Calculated properties

[HSE06 ΔSCF] amorphous HfO2 on amorphous InGaZn4O7, Ga atom (bonded to 4 O at 1.83 to 1.89 Å; 0.5 Å into the amorphous InGaZn4O7 from the interface) in a stack (remark: atoms' shifts narrowly missed their lab check; one small model of the interface): Ga 2p binding energy shift relative to the average inside the amorphous InGaZn4O7 = -0.24 eV